Calculated properties

formula, symmetry, measured, theory, result
Ba2Cu3O4Cl2, I4/mmm, -, r2SCAN+rVV10, ρ_calc 4.79 g cm⁻³; E_hull (compound itself excluded from the hull) 18 meV atom⁻¹; E_coh per atom 4.62 eV per atom
LaLuO3 (lanthanum lutetium oxide), Pnma, -, GGA-PBE, ρ_calc 8.05 g cm⁻³; E_hull (compound itself excluded from the hull) 13 meV atom⁻¹; E_coh per atom 7.01 eV per atom
HgBrCl, Pnma, HgBrCl (phase not stated): density 5.72 g/cm³, r2SCAN+rVV10, ρ_calc 6.11 g cm⁻³; E_hull (compound itself excluded from the hull) 12 meV atom⁻¹; E_coh per atom 1.86 eV per atom
YPt2Si2, I4/mmm, -, r²SCAN, ρ_calc 10.39 g cm⁻³; E_hull (compound itself excluded from the hull) 73 meV atom⁻¹; E_coh per atom 6.06 eV per atom; density of states at the Fermi level 0.54 per eV per atom
RbPuO3, I4/mcm, -, r²SCAN, ρ_calc 7.70 g cm⁻³; E_hull (compound itself excluded from the hull) 31 meV atom⁻¹; E_coh per atom 5.27 eV per atom
Co2Pa2O7, Fd-3m, -, r2SCAN+U, ρ_calc 8.26 g cm⁻³; E_hull (compound itself excluded from the hull) 145 meV atom⁻¹
Na2WO4, Fd-3m, -, r²SCAN, ρ_calc 5.20 g cm⁻³; E_hull (compound itself excluded from the hull) -78 meV atom⁻¹; E_coh per atom 5.41 eV per atom
Li11Mn2Rh4Ir3O20, P-1, -, r2SCAN+U, ρ_calc 6.64 g cm⁻³; density of states at the Fermi level 0.168 per eV per atom